low-density non-crystalline InGaZnO4 (mass density 5.24 g/cm³), In atom (bonded to 5 O at 2.09 to 2.22 Å), defect-free, quenched sample 4 | r2SCAN with semicore states (remark: such values missed their lab check, which had only other elements; a learned potential made the glass) | ¹¹⁵In NQCC (C_Q) 242 MHz